Calculated properties

rearranged amorphous Si₃N₄ with NH₂ and NH groups, one impact of a neutral 50 eV Ar atom, normal incidence, impact parameter 1.32 Å to N (3.1 Å below the top) and 1.86 Å to another N (2.8 Å below the top), slab at 0 K by r2SCAN molecular dynamics (remark: the slab is thin for this impact; one trajectory, not a mean; a learned potential made the glass) → Ar projectile depth at deepest penetration (from the topmost host atom, positive downward) 2.88 angstrom